Calculated properties

monoclinic hafnium(IV) oxide (P2_1/c), Se dopant on an O site (Se_O), O site type: 3 × Hf at mean 2.08 Å, spin polarization 0 μB at q = +4 and 1 μB at q = +3, metastable minimum used for q = +4 | DD-r2SCAN (remark: it has rearranged away from the named sites; one charge is never the lowest (negative U); the host also self-traps holes; such values missed their lab check) | Eem^vert (h⁺ capture, initial q = +3) 0.22 eV | vertical optical transition energy for hole ionization at q = +4 4.14 eV
beta-gallium sesquioxide, As dopant on an O site (As_O), O site type: 3 × Ga at mean 1.91 Å, spin polarization 0 μB at q = +1 and 1 μB at q = 0, metastable minimum used for q = +1 | HISS (remark: a lower electronic state was found; one charge is never the lowest (negative U); the host also self-traps holes; such values missed their lab check) | Eem^vert (h⁺ capture, initial q = 0) 1.60 eV
corundum (aluminum(III) oxide), Co interstitial (Co_i), total magnetic moment 3 μB for q = +2 and 2 μB for q = +1 | DD-r2SCAN (remark: such values missed their lab check) | photon energy of vertical emission on electron capture at charge +2, if radiative 3.93 eV | vertical photoionization energy for electron emission from charge state +1 6.59 eV | Eem^vert (h⁺ capture, initial q = +1) 3.56 eV | vertical optical transition energy for hole ionization at q = +2 6.21 eV
α-quartz silicon(IV) oxide (P3_221), H interstitial neighboring a C dopant on an O site (H_i–C_O), total magnetic moment 1 μB for q = 0 and 0 μB for q = -1 | DD-r2SCAN (remark: such values missed their lab check) | photon energy of vertical emission on electron capture at charge 0, if radiative 2.31 eV | vertical photoionization energy for electron emission from charge state -1 4.73 eV | Eem^vert (h⁺ capture, initial q = -1) 5.85 eV | vertical optical transition energy for hole ionization at q = 0 8.27 eV
4H-SiC (P63mc), interstitial Rh, net spin 0 μB at charge +3 and 1 μB at charge +2 | HSE06 (remark: such energies were too low in their lab check) | photon energy of vertical emission on electron capture at charge +3, if radiative 2.12 eV | vertical photoionization energy for electron emission from charge state +2 2.97 eV | Eem^vert (h⁺ capture, initial q = +2) 0.17 eV | vertical optical transition energy for hole ionization at q = +3 1.02 eV
beta-Si3N4 (P63/m), Sb on N's site, on the N site with 3 Si neighbours at a mean 1.74 Å, net spin 1 μB at charge +1 and 0 μB at charge 0 | HSE06 (remark: it has rearranged away from the named sites; one charge is never the lowest (negative U); such energies were too low in their lab check) | photon energy of vertical emission on electron capture at charge +1, if radiative 2.70 eV | vertical photoionization energy for electron emission from charge state 0 5.10 eV | Eem^vert (h⁺ capture, initial q = 0) 0.67 eV | vertical optical transition energy for hole ionization at q = +1 3.06 eV
diamond cubic elemental silicon (Fd-3m), Se at a substitutional site neighboring Se at a substitutional site (Se_Si–Se_Si), total magnetic moment 1 μB for q = +1 and 0 μB for q = 0 | HISS (remark: depends on the cell's size; such values missed their lab check) | photon energy of vertical emission on electron capture at charge +1, if radiative 0.12 eV | vertical photoionization energy for electron emission from charge state 0 0.14 eV | Eem^vert (h⁺ capture, initial q = 0) 1.27 eV | vertical optical transition energy for hole ionization at q = +1 1.30 eV
monoclinic ZrO2 (P21/c), Te on O's site, on the O site with 3 Zr neighbours at a mean 2.09 Å, net spin 0 μB at charge 0 and 1 μB at charge -1 | DD-r2SCAN (remark: the host also self-traps holes; such values missed their lab check) | Eem^vert (h⁺ capture, initial q = -1) 4.42 eV
alpha-gallium mononitride, Ag interstitial (Ag_i), total magnetic moment 1 μB for q = +2 and 0 μB for q = +1 | DD-r2SCAN (remark: such values missed their lab check) | photon energy of vertical emission on electron capture at charge +2, if radiative 2.65 eV | vertical photoionization energy for electron emission from charge state +1 3.68 eV | vertical optical transition energy for hole ionization at q = +2 1.04 eV
diamond-cubic germanium (Fd-3m), Rh at a substitutional site (Rh_Ge), total magnetic moment 1 μB for q = 0 and 0 μB for q = -1 | HISS (remark: such values missed their lab check) | photon energy of vertical emission on electron capture at charge 0, if radiative 0.29 eV | vertical photoionization energy for electron emission from charge state -1 0.69 eV | Eem^vert (h⁺ capture, initial q = -1) 0.37 eV | vertical optical transition energy for hole ionization at q = 0 0.77 eV
wurtzite aluminium nitride (P6_3mc), B dopant on an Al site (B_Al), total magnetic moment 1 μB for q = +1 and 0 μB for q = 0 | HSE06 (remark: such energies were too low in their lab check) | photon energy of vertical emission on electron capture at charge +1, if radiative 3.57 eV | vertical optical transition energy for hole ionization at q = +1 2.02 eV